Q: What does r²SCAN give for a (10$\bar{1}$7)-oriented surface of Rb$_{4}$HgP$_{2}$ (#166)?
A: The surface energy is 0.25 J/m².

Task: estimate the r²SCAN+rVV10 result for a (110)-oriented surface of calcium pyroantimonate (#227).
Answer: surface energy 2.22 J/m²

Q: What does r²SCAN give for a (01$\bar{1}$2)-oriented surface of Zr$_{6}$CO (#155)?
A: The surface energy is 1.87 J/m².

Task: estimate the r²SCAN result for a (1$\bar{1}$0)-oriented surface of Ag$_{16}$ScAl$_{15}$Se$_{8}$S$_{24}$ (#1).
Answer: surface energy 0.57 J/m²